When an O atom (bonded to 2 Ga and 2 Zn; to 1 Ga and 3 Zn without the defect; 2.21 Å from the defect) at an O vacancy (charge +2; the missing O was bonded to 1 In, 1 Ga and 1 Zn; nearest metals In at 1.8 Å, Zn at 2.1 Å, Ga at 2.5 Å, Zn at 2.8 Å and Zn at 3.1 Å) in low-density amorphous structure of InGaZnO₄ at 5.24 grams per cubic centimetre is calculated with r²SCAN (remark: such values missed their lab check; a learned potential made the glass; includes a lasting rearrangement of the glass), the nuclear quadrupole coupling constant C_Q of ¹⁷O is 3.26 MHz and the quadrupolar asymmetry parameter ηQ is 0.29.